DFT results

[hybrid DFT (HSE06)] La₂Pt₃Si₄Sn (space group C222, no. 21), lead substitutional on silicon (site 2 of 3), 1 in 12: density of states N(E) averaged over approximately EF ± 0.4 eV = 0.259 states/eV per atom
[DFT-PBEsol] BaK₂S₄Th (space group P2/m, no. 10), neutral missing barium atom, 32-atom cell, from the pure elements: formation enthalpy = 7.4 eV
[r2SCAN+rVV10] Co₇Ge (space group Pmm2, no. 25), neutral missing germanium atom, 32-atom cell: density of states N(E) averaged over approximately EF ± 0.4 eV = 0.826 states/eV per atom, spin polarisation near the Fermi level = -65.13 %, total spin magnetic moment of the cell = 49.16 μB, maximum site-projected spin moment = 1.948 μB
[DFT-PBEsol] IrNiSi (space group P4/nmm, no. 129), (001) facet, 11.9 Å film: surface formation energy = 2.4 J m⁻²